DFT results

La3IrAl3Si2 (P-62m) / DFT-r2SCAN / unscreened plasma energy of free electrons: 2.55 eV / least unscreened plasma energy over polarisations: 2.27 eV / lowest plasmon: 14.06 eV / sunlight absorbed by an opaque piece: 49 % / daylight through a 10 nm film: 19 % / width of hyperbolic range: 0.03 eV
Ag<sub>2</sub>Au<sub>8</sub>Pd (C2/m) / DFT-r2SCAN / energy of formation: -0.07 eV per atom
CaFe<sub>6</sub>Ge<sub>6</sub> (P6/mmm) / DFT-r2SCAN / log moment slope with log volume: 0.86 / hydrostatic bulk modulus: 120 GPa
Y8Ge3PSe4 (R-3m) / DFT-r2SCAN (remark: metallic, and in good metals electrons carry most of the heat) / bulk over shear modulus: 1.45 / longitudinal sound speed: 5.18 km/s / transverse sound speed: 3.10 km/s / mean sound speed: 3.43 km/s / Debye temperature: 351 K / minimum lattice thermal conductivity: 0.75 W/(m K)
Ba3CuRu2O9 (P21/m) / DFT-r2SCAN / electrons per atom (filled shells, Ba 5p): 5.9 / band centre from the valence band top (filled shells, Ba 5p): -11.21 eV / electrons per atom (filled shells, Cu 3d): 9.2 / band centre from the valence band top (filled shells, Cu 3d): -2.20 eV / electrons per atom (filled shells, Ru 4d): 5.7 / band centre from the valence band top (filled shells, Ru 4d): -4.13 eV
CaNi<sub>5</sub>Zn<sub>7</sub> (Imm2) / DFT-r2SCAN / plasma frequency: 4.37 eV / rms Fermi velocity: 5.11 ×10⁵ m/s / resistivity times mean free path: 14.1 ×10⁻¹⁶ Ω m² / lowest plasma frequency: 2.91 eV / highest plasma frequency: 5.55 eV / resistivity times mean free path along best axis: 9.16 ×10⁻¹⁶ Ω m²
Cu3Ag (C2/m) / DFT-r2SCAN / mean interband ε2 from 800 to 2500 nm: 6.2
C<sub>10</sub>H<sub>6</sub>Br<sub>2</sub>Cl<sub>4</sub>CuN<sub>2</sub> (C2/c) / r2SCAN+rVV10 / quadrupole coupling size (N): 2.52 MHz / highest NQR line (N): 2.06 MHz / field gradient Vzz (Br): 78.3 ×10²¹ V/m² / field gradient's asymmetry (Br): 0.09 / quadrupole coupling size (Br): 585 MHz / highest NQR line (Br): 293 MHz
H<sub>2</sub>NO<sub>5</sub>Pr (P2<sub>1</sub>) / r2SCAN+rVV10 (remark: 4f levels left out) / theoretical band gap: 4.06 eV
GdPdSi (Pmmn), 155Gd Mössbauer effect / DFT-r2SCAN / mean isomer shift against a source in SmPd3: 0.42 mm/s
AgHf<sub>8</sub>Rh<sub>3</sub> (P4/mmm) / DFT-r2SCAN / plasma frequency: 3.59 eV / rms Fermi velocity: 3.95 ×10⁵ m/s / resistivity times mean free path: 16.3 ×10⁻¹⁶ Ω m² / lowest plasma frequency: 2.11 eV / highest plasma frequency: 4.14 eV / resistivity times mean free path along best axis: 12.4 ×10⁻¹⁶ Ω m²
Ba<sub>2</sub>CuIO<sub>2</sub> (P2<sub>1</sub>/m) / r2SCAN+rVV10 shifted to the HSE06 gap / onset of direct absorption at 1 per μm: 4.00 eV / theoretical onset above band gap: 0.10 eV / onset of direct absorption at 10 per μm: 4.70 eV / direct absorption at 589 nm: 0.00 per μm / efficiency of an ideal solar cell 0.5 μm thick by direct absorption: 0.0 %
VW<sub>7</sub> (P4/mmm) / DFT-r2SCAN (remark: metallic, and in good metals electrons carry most of the heat) / electronic thermal conductivity by Wiedemann Franz at 300 K: 150 W/(m K) / bulk over shear modulus: 2.09 / longitudinal sound speed: 5.29 km/s / transverse sound speed: 2.86 km/s / mean sound speed: 3.19 km/s / Debye temperature: 380 K / minimum lattice thermal conductivity: 0.98 W/(m K)
CMgZr<sub>2</sub> (P6<sub>3</sub>/mmc) / DFT-r2SCAN / net moment: 0.04 μB per atom
Li2Sc2USe6 (C2/m) / DFT-r2SCAN / sizes of spin moments (with spin-orbit coupling, U): 1.84 μB
Au<sub>2</sub>Ca<sub>2</sub>La (Pmmn) / DFT-r2SCAN / interband ε2 (3 eV): 2.5 / interband ε2 (5 eV): 7.5